amorphous HfO2 on single-layer MoS2, Mo atom (bonded to 5 S at 2.35 to 2.40 Å; 2.4 Å from the defect's centre; 3.0 Å into the monolayer MoS2 from the other interface) at an S vacancy (charge -1; spin moment 1 μB; 1.5 Å into the monolayer MoS2 from the interface) in a stack
functional: r2SCAN ΔSCF on HSE06+D3(BJ) geometries
remark: atoms' shifts narrowly missed their lab check; one small model of the interface; the mean of any spin-split line
Mo 3d binding energy shift with respect to the same atom without the defect: -0.84 eV